Computed values

| crystal | space group | theory | remark | result |
|---|---|---|---|---|
| Zn2Sn2P3As | C2, #5 | PET-MAD-S 1.6 (machine-learned potential) | - | G_VRH 37.28 GPa; Young's modulus (Voigt–Reuss–Hill average) 93.69 GPa; VRH Poisson's ratio 0.256; longitudinal acoustic velocity (polycrystalline average) 4.882 km s⁻¹; polycrystalline transverse sound velocity 2.794 km s⁻¹; elastic-constant Debye temperature TD 323.6 K |
| Rh2PdZn3 | P4/mmm, #123 | MACE-MPA-0 (machine-learned potential) | - | G_VRH 63.87 GPa; Young's modulus (Voigt–Reuss–Hill average) 167.6 GPa; elastic tensor component C11 199.0 GPa; elastic tensor component C12 123.7 GPa; elastic tensor component C13 123.3 GPa; elastic tensor component C33 200.7 GPa |
| PbSi7 | R3 | PET-OMAD-S (machine-learned potential) | - | G_VRH 42.11 GPa; Young's modulus (Voigt–Reuss–Hill average) 104.1 GPa; elastic tensor component C11 114.1 GPa; elastic tensor component C12 33.45 GPa; elastic tensor component C13 40.65 GPa; elastic tensor component C33 139.1 GPa |
| Hf3InN | Pmmm, #47 | PET-OMAD-S (machine-learned potential) | - | G_VRH 49.97 GPa; Young's modulus (Voigt–Reuss–Hill average) 132.5 GPa; VRH Poisson's ratio 0.326; longitudinal acoustic velocity (polycrystalline average) 3.928 km s⁻¹; polycrystalline transverse sound velocity 1.997 km s⁻¹; elastic-constant Debye temperature TD 256.1 K |
| BaPdSn2 | R-3m, #166 | MACE-MPA-0 (machine-learned potential) | - | G_VRH 19.16 GPa; Young's modulus (Voigt–Reuss–Hill average) 49.66 GPa; elastic tensor component C11 86.44 GPa; elastic tensor component C12 28.18 GPa; elastic tensor component C13 24.62 GPa; elastic tensor component C33 50.82 GPa |
| FeGaSi | F-43m, #216 | PET-OMat-S (machine-learned potential) | - | G_VRH 36.94 GPa; Young's modulus (Voigt–Reuss–Hill average) 101.1 GPa; elastic tensor component C11 166.4 GPa; elastic tensor component C12 108.4 GPa; elastic tensor component C44 43.43 GPa; VRH Poisson's ratio 0.368 |
| CdZn3S2Se2 | Amm2 | Stillinger-Weber (force field) | - | G_VRH 37.21 GPa; Young's modulus (Voigt–Reuss–Hill average) 96.27 GPa; VRH Poisson's ratio 0.294; longitudinal acoustic velocity (polycrystalline average) 5.111 km s⁻¹; polycrystalline transverse sound velocity 2.762 km s⁻¹; elastic-constant Debye temperature TD 324.7 K |
| HgMnSeTe | P3m1, #156 | PET-OMat-S (machine-learned potential) | not the ground state | G_VRH 12.73 GPa; Young's modulus (Voigt–Reuss–Hill average) 34.48 GPa; elastic tensor component C11 57.62 GPa; elastic tensor component C12 33.61 GPa; elastic tensor component C13 27.11 GPa; elastic tensor component C33 63.68 GPa |
| Zn4SSeTe2 | R3m, #160 | PET-OMat-S (machine-learned potential) | - | G_VRH 24.33 GPa; Young's modulus (Voigt–Reuss–Hill average) 62.79 GPa; elastic tensor component C11 86.69 GPa; elastic tensor component C12 33.33 GPa; elastic tensor component C13 27.66 GPa; elastic tensor component C33 98.28 GPa |
| Mg5HgO6 | P-6m2 | SevenNet-0 (machine-learned potential) | - | G_VRH 35.39 GPa; Young's modulus (Voigt–Reuss–Hill average) 96.37 GPa; elastic tensor component C11 159.0 GPa; elastic tensor component C12 122.7 GPa; elastic tensor component C13 79.46 GPa; elastic tensor component C33 166.1 GPa |
| Al2NP | Pmc21, #26 | PET-MAD-S 1.6+D3(BJ) (machine-learned potential) | - | G_VRH 73.31 GPa; Young's modulus (Voigt–Reuss–Hill average) 186.3 GPa; VRH Poisson's ratio 0.270; empirically estimated Vickers hardness 11.07 GPa; longitudinal acoustic velocity (polycrystalline average) 9.108 km s⁻¹; polycrystalline transverse sound velocity 5.110 km s⁻¹ |
| Pd2PtCu | P4/mmm | EAM (force field) | - | G_VRH 57.86 GPa; Young's modulus (Voigt–Reuss–Hill average) 156.7 GPa; elastic tensor component C11 280.9 GPa; elastic tensor component C12 119.1 GPa; elastic tensor component C13 155.1 GPa; elastic tensor component C33 202.9 GPa |